{"formula": "WMnGaC", "sg": "P6̄m2", "xc": "DFT (PBEsol)", "density of states within about 0.2 eV of the Fermi level [states/eV per atom]": 0.598, "spin polarisation near the Fermi level [%]": -16.64, "largest spin moment on one atom [μB]": 1.435}
{"formula": "PtCu₂Al₃", "sg": "P4/mmm", "xc": "LAK", "density of states within about 0.2 eV of the Fermi level [states/eV per atom]": 0.229}
{"formula": "AlTaNb₂W₄", "sg": "C2/m", "xc": "DFT (PBEsol)", "density of states within about 0.2 eV of the Fermi level [states/eV per atom]": 0.531}
{"formula": "MoAlO₂", "sg": "R3̄m", "xc": "TASK", "density of states within about 0.2 eV of the Fermi level [states/eV per atom]": 0.250, "mean Fermi velocity [10⁵ m/s]": 6.909}
{"formula": "D019 MoIr₃", "case": "biaxially strained by -1.5% in the (0001) plane", "xc": "EV93", "remark": "doubtful: the average over energy may be far from the value at the Fermi level itself, and can even change the other way", "density of states within about 0.2 eV of the Fermi level [states/eV per atom]": 0.593}
{"formula": "Ti₂Ni₇", "sg": "C2/m", "xc": "v2-sregTM", "density of states within about 0.2 eV of the Fermi level [states/eV per atom]": 0.960}
{"formula": "RuCu₃Al₃", "sg": "R3m", "xc": "hybrid DFT (HSE06)", "density of states within about 0.2 eV of the Fermi level [states/eV per atom]": 0.325}
{"formula": "Pd8Al", "sg": "I4/mmm", "xc": "DFT (PBEsol)", "remark": "doubtful", "density of states within about 0.2 eV of the Fermi level [states/eV per atom]": 1.070}
{"formula": "TiIr₂Ni", "sg": "I4̄m2", "case": "constrained to the TiCo₂Ni lattice", "xc": "DFT (PBEsol)", "density of states within about 0.2 eV of the Fermi level [states/eV per atom]": 1.006, "mean Fermi velocity [10⁵ m/s]": 2.393, "largest spin moment on one atom [μB]": 0.000}
{"formula": "inverse Heusler Mn2CoGe", "sg": "F-43m", "case": "+3.6% uniaxial strain along [110]", "xc": "PBEsol+SOC", "remark": "doubtful", "density of states within about 0.2 eV of the Fermi level [states/eV per atom]": 0.801, "largest spin moment on one atom [μB]": 2.661, "largest orbital moment on one atom, in size [μB]": 0.031}
{"formula": "LuPd5Al4", "sg": "P4/mmm", "xc": "hybrid DFT (HSE06)", "remark": "doubtful", "density of states within about 0.2 eV of the Fermi level [states/eV per atom]": 0.316}
{"formula": "La₂MnCo₃P₄", "sg": "P4̄m2", "xc": "HISS", "density of states within about 0.2 eV of the Fermi level [states/eV per atom]": 0.260}
{"formula": "Pd₃IrGe₄", "sg": "C2/m", "xc": "HSE12s", "density of states within about 0.2 eV of the Fermi level [states/eV per atom]": 0.262}
{"formula": "Mg₃Sc₂Co₂", "sg": "C2/m", "xc": "BEEF-vdW", "density of states within about 0.2 eV of the Fermi level [states/eV per atom]": 0.728}
{"formula": "TaW₂S₄Se₂", "sg": "Cm", "xc": "OFR2", "density of states within about 0.2 eV of the Fermi level [states/eV per atom]": 0.351}
{"formula": "Ti₅Ta", "sg": "P6̄2m", "xc": "DFT-LDA", "density of states within about 0.2 eV of the Fermi level [states/eV per atom]": 1.569}
{"formula": "ScAlSi₂", "sg": "P3̄m1", "xc": "PBEsol+SOC", "density of states within about 0.2 eV of the Fermi level [states/eV per atom]": 0.271}
{"formula": "PtNi4Al5", "sg": "P4/m", "case": "-3% biaxial strain in the (001) plane", "xc": "rMS-RPBEl", "density of states within about 0.2 eV of the Fermi level [states/eV per atom]": 0.392}
{"formula": "W₃TaB₄", "sg": "Amm2", "case": "biaxially strained by +2% in the (100) plane", "xc": "DFT (r2SCAN)", "density of states within about 0.2 eV of the Fermi level [states/eV per atom]": 0.322, "energy relative to the unstrained cell [meV/atom]": 15.84, "mean in-plane stress, positive in tension [GPa]": 11.81}
{"formula": "Ca₂InBi₅", "sg": "I4/mmm", "xc": "DFT (r2SCAN)", "density of states within about 0.2 eV of the Fermi level [states/eV per atom]": 0.517}
{"formula": "Sr₂RhAl", "sg": "R3m", "xc": "DFT-LDA", "density of states within about 0.2 eV of the Fermi level [states/eV per atom]": 0.693, "mean Fermi velocity [10⁵ m/s]": 3.824, "shear modulus (Hill average) [GPa]": 5.61, "Young's modulus (Hill average) [GPa]": 15.94, "elastic constant C11 [GPa]": 64.84, "elastic constant C12 [GPa]": 48.63}
{"formula": "Mn₂Mo₂Cr₃Ru", "sg": "Pmmm", "case": "at 3 GPa", "xc": "DFT (PBEsol)", "remark": "doubtful", "density of states within about 0.2 eV of the Fermi level [states/eV per atom]": 1.026, "spin polarisation near the Fermi level [%]": 27.13, "largest spin moment on one atom [μB]": 2.747}
{"formula": "Fe₅Ge", "sg": "P4/mmm", "xc": "DFT (r2SCAN)", "density of states within about 0.2 eV of the Fermi level [states/eV per atom]": 0.522, "spin polarisation near the Fermi level [%]": -35.27, "shear modulus (Hill average) [GPa]": 62.07, "Young's modulus (Hill average) [GPa]": 164.4, "elastic constant C11 [GPa]": 195.8, "elastic constant C12 [GPa]": 145.3}
{"formula": "CoAu₄Cu₃", "sg": "Pmmm", "xc": "DFT (PBEsol)", "density of states within about 0.2 eV of the Fermi level [states/eV per atom]": 0.629, "spin polarisation near the Fermi level [%]": -58.66, "largest spin moment on one atom [μB]": 1.634}